{"compound": "Sn7Co2La3", "space_group": "Cmmm", "method": "r²SCAN+SOC", "orbital moments (spins along b, Co) [μB]": 0.071}
{"compound": "Cu2S", "space_group": "P4_32_12", "method": "HSE06+SOC", "undoped Seebeck coefficient (900 K) [μV/K]": -757}
{"compound": "Cu2Te3", "space_group": "C2/m", "method": "r²SCAN+rVV10", "width of hyperbolic range [eV]": 0.02}
{"compound": "stannite-type SnMgCu2Se4", "system": "positive charge carriers (holes)", "method": "HSE06+SOC", "highest power factor over relaxation time (with a coefficient of at least 100 microvolt per K, 300 K) [×10¹⁰ W/(m K² s)]": 8.0}
{"compound": "SnTe", "space_group": "Pnma", "system": "positive charge carriers (holes)", "method": "r²SCAN+SOC", "remark": "The undoped crystal's own electrons and holes change the coefficient by 10 μV/K or more up to 10¹⁸ per cm³ at 300 K, up to 10¹⁹ at 600 K and up to 10²⁰ at 900 K, and the second set's often at heavier doping and lower temperature too. Those values, of which some even have their sign reversed, hang on the gap, and on giving electrons and holes the same relaxation time. r2SCAN usually makes a gap too narrow. HSE06 gives these bands a gap of 0.37 eV", "Seebeck coefficient at 900 K (doping 1e+19 per cm³) [μV/K]": 8}
{"compound": "AuPd6Mn2", "space_group": "Fmmm", "method": "r²SCAN", "quadrupole coupling size (Au) [MHz]": 97.1, "highest NQR line (Au) [MHz]": 48.7}
{"compound": "HfZr2IrAu2Al3", "space_group": "Amm2", "system": "197Au Mössbauer spectrum", "method": "r²SCAN", "quadrupole splitting (Au) [mm/s]": -1.07, "field gradient Vzz (Au) [×10²¹ V/m²]": -9.94, "field gradient's asymmetry (Au)": 0.28}
{"compound": "melt-quenched amorphous Mn47P24Sc15Co14", "method": "r²SCAN", "remark": "a learned potential made the glass", "harmonic heat capacity (500 K) [J/(g K)]": 0.499, "harmonic heat capacity (600 K) [J/(g K)]": 0.505}
{"compound": "Rh9Y2Ba", "space_group": "R-3m", "method": "r²SCAN", "energy above hull [meV/atom]": 27}
{"compound": "Zn5Au4Sc2", "space_group": "Fmmm", "method": "r²SCAN", "field gradient Vzz (Au) [×10²¹ V/m²]": -5.76, "field gradient's asymmetry (Au)": 0.33}
{"compound": "Bi2Au3K3", "space_group": "R-3m", "system": "gold-197 Mössbauer spectra", "method": "r²SCAN+rVV10", "quadrupole splitting (Au) [mm/s]": -3.58, "field gradient Vzz (Au) [×10²¹ V/m²]": -33.0, "field gradient's asymmetry (Au)": 0.36}
{"compound": "AuBa6P2N", "space_group": "P2_1/c", "method": "r²SCAN+rVV10", "field gradient Vzz (Au) [×10²¹ V/m²]": -42.0, "field gradient's asymmetry (Au)": 0.19, "quadrupole coupling size (Au) [MHz]": 556, "highest NQR line (Au) [MHz]": 280}